DFT results

Within DFT-r2SCAN, monoclinic NiMgKF7 [C2/m] is found to have a weight fraction released as F2 in the first step of 3.7 %. elpasolite NiNaK2F6 was studied in DFT-r2SCAN, where its weight fraction released as F2 in the first step equals 6.9 %. Within DFT-r2SCAN, tetragonal AgK2F6 [I4/mmm] is found to have a weight fraction released as F2 in the first step of 6.3 %.